{"compound": "Mo2CoB2", "system": "(100)-cut slab, ≈11 Å thick, Co → Fe substitution at the outermost Co sites", "method": "DFT-PBEsol", "D(E) averaged from about 0.2 eV below to about 0.2 eV above E_F [states/eV per atom]": 0.652, "spin polarization around the Fermi energy [%]": -6.59, "maximum local spin moment [μ_B]": 2.294}